MS1 gives W2ZrSi6 (space group C222) (remark: doubtful: the average over energy may be far from the value at the Fermi level itself, and can even change the other way) a density of states within about 0.2 eV of the Fermi level of 0.234 states/eV per atom.

DFT (r2SCAN) predicts that AuSc2O2 (space group I4/mmm) has a volume of 14.7 Å³/atom.

DFT-PBEsol predicts that BiRh4Mn4Sb3 (space group P-43m) has a volume of 18.4 Å³/atom.

DFT (r2SCAN) predicts that Cu4Au (space group I4/m) has a lowest optical phonon at the zone centre (negative if imaginary) of 117.5 cm⁻¹.

AM05 predicts that Zr2CN (space group P63/mmc) has a calculated band gap of 0.00 eV.

hybrid DFT (HSE06) predicts that HfYGe (space group P4/nmm) has a volume of 22.9 Å³/atom.

PET-OMAD-S (machine-learned potential) gives IrPd2Mo (space group Cmcm) a formation energy of -0.09 eV/atom.

DFT-PBEsol gives HfTa3Ga4Sb4 (space group I4mm) a bulk modulus of 129 GPa.

DFT (r2SCAN) predicts that PdNb4 (space group C2/m) has a calculated band gap of 0.00 eV.

hybrid DFT (HSE06) predicts that AuCuPdTi (space group I-4m2) has a magnetic moment of 0.22 μB/atom.

optB88-vdW predicts that V3S2Se4 (space group P-3m1) has a magnetic moment of 0.29 μB/atom.

DFT (r2SCAN) predicts that CoGa5Ta2 (space group C222) has a density of states within about 0.4 eV of the Fermi level of 0.403 states/eV per atom, a spin polarisation near the Fermi level of -14.11 %, a highest zone-centre vibration of the computed cell of 259.8 cm⁻¹, a largest spin moment on one atom of 1.812 μB and an energy of mixing from TaCo3 and TaGa3 in the I4/mmm structure of 37.83 meV/atom.

r²SCAN+SOC gives Mo2N (dimolybdenum nitride) (space group Pnnm) a density of states within about 0.2 eV of the Fermi level of 0.607 states/eV per atom.

DFT-PBEsol predicts that Hf2PbSrO6 (space group Imm2) has a calculated smallest direct gap of 3.582 eV.

DFT (r2SCAN) predicts that W3Mo (space group Immm) has a density of 16.96 g/cm³, a mean distance to the nearest neighbour of 2.740 Å, a lattice constant a of 3.163 Å, a lattice constant b of 4.475 Å, a lattice constant c of 8.953 Å and a mean distance from the Mo site to its 8 nearest neighbours of 2.740 Å.

DFT (r2SCAN) predicts that Zn2AsBr (space group I-42d) (using the Zn2PBr cell parameters) has a static dielectric constant of 11.2.

PET-OMat-S (machine-learned potential) gives Pb4CaSe2S3 (space group C2/m) a bulk modulus of 49 GPa.

DFT (r2SCAN) gives delta-SnAu a resistivity from phonons at 300 K (in the basal plane) of 10.75 μΩ cm, a resistivity from phonons at 300 K (along c) of 14.82 μΩ cm, an electron-phonon coupling constant λ of 0.540 and an electrons' mean free path at 300 K of 9.789 nm. In experiments on it, the resistivity is 11.1 μΩ cm (298 K).

DFT (LDA) gives AlGa2InAsSb3 (space group Cm) a bulk modulus of 57 GPa.

r²SCAN+SOC predicts that Ba2Y2LiAg3 (space group I4mm) has a density of states within about 0.4 eV of the Fermi level of 0.837 states/eV per atom and an energy of mixing from BaYAg2 and BaYLi2 in the P4/mmm structure of -10.28 meV/atom.

r²SCAN+D3(BJ) predicts that Ti2W2S7Se (space group P3m1) has a lowest optical phonon at the zone centre (negative if imaginary) of 15.09 cm⁻¹.

DFT (r2SCAN) predicts that LaCl2I (space group R-3m) (remark: doubtful: it includes the strain energy of another functional's geometry) has a formation energy of -2.38 eV/atom.

DFT-PBEsol predicts that Ru2ScP2 (space group I4/mmm) has an elastic constant C33 of 343.0 GPa, an elastic constant C44 of 71.64 GPa, a Poisson's ratio (Hill average) of 0.290, a longitudinal speed of sound in a polycrystal of 6.874 km/s, a transverse speed of sound in a polycrystal of 3.737 km/s and an elastic Debye temperature of 509.4 K.

DFT (r2SCAN) gives ZnCo2Zr (space group I4/mmm) (using the VCo2Zn cell parameters) (remark: without LO-TO splitting) a highest zone-center phonon of 305 cm-1.